First-principles data

[r2SCAN] Ti3NiIr2GaAl2 in Amm2: wavelength at the reflectance minimum = 400 nm, R at the reflectance dip = 49 %
[r2SCAN] BaTa2As2 in I4/mmm: wavelength at the reflectance minimum = 570 nm, R at the reflectance dip = 32 %
[r2SCAN] Ca2Au2ZnIn3 in Cm: wavelength at the reflectance minimum = 570 nm, R at the reflectance dip = 55 %
[r2SCAN] BaMg2Ag in R3m: wavelength at the reflectance minimum = 510 nm, R at the reflectance dip = 36 %